{"formula": "wurtzite InP", "case": "carbon atom occupying a phosphorus lattice site", "xc": "r2SCAN+rVV10 with HSE06 band edges", "transition level above valence band (0/-1) [eV]": 0.06, "transition level below conduction band (0/-1) [eV]": 1.42, "experimental value": "InP (F-43m): defect level above the valence band 41 meV (for C, acceptor, P site); InP (phase not stated): defect level above the valence band 41.3 meV, or 0.0413 eV (for C, 1.8 K, acceptor, on P site, free-bound photoluminescence)"}
{"formula": "CaFe0.25Mo0.75O3", "sg": "Pnma", "case": "random-alloy phase", "xc": "r2SCAN+U", "remark": "One of its two starts of the spins gave no result, and may have been far lower, so its energies are only upper limits", "mean sizes of spin moments in atomic spheres (Mo) [μB]": 0.81, "mean sizes of spin moments in atomic spheres (Fe) [μB]": 3.91}
{"formula": "BaYAgSe3", "sg": "Cmcm", "case": "missing silver atom", "xc": "DD-RSH-CAM", "transition level above valence band (0/-1) [eV]": 0.03, "transition level below conduction band (0/-1) [eV]": 2.36}
{"formula": "HoBiI6", "sg": "C2", "xc": "r2SCAN+rVV10", "energy of formation [eV/atom]": -1.06}